- Zn2SnO4 (P4122) doped with 1.5×10^21 cm^-3 Ta on Zn sites (6.25% substitution), periodic array of neutral dopants, site beside 6 O, at the undoped r2SCAN lattice, site symmetry 1, no spin-orbit coupling: HSE06 on r2SCAN geometries (remark: not checked against measurements) calculated majority-channel Ta d gap-level centroid, E − E_VBM 3.66 eV, calculated bottom of the majority-spin tantalum d band inside the band gap above the valence-band edge 3.65 eV, calculated top of the majority-spin Ta d impurity band in the band gap, measured from the valence band maximum 3.67 eV, fractional occupation of the majority-spin Ta d level within the gap 100 %, Ta character of the majority spin in-gap Ta d level 74 %